Task: estimate the PBEsol result for wurtzite GaN with Sr on 25% of the cation sites and Zr on 25% of the cation sites (stress-free, one quasi-random Ga24Sr12Zr12N48 cell) (remark: not checked against measurements).
Answer: longitudinal wave velocity along the c axis at constant electric displacement 5.50 km/s

Task: estimate the harmonic transition-state theory on RPBE//rev-vdW-DF2 result for surface decomposition of SiHOCH$_{3}$* to SiOCH$_{3}$* + H* on the Si termination of NbSi$_{2}$(10-12) (remark: the surface itself rearranges).
Answer: log10 k$_{f}$(200 °C) in s⁻¹ 13.0, log10 k$_{f}$(300 °C) in s⁻¹ 13.1 and log10 k$_{f}$(400 °C) in s⁻¹ 13.1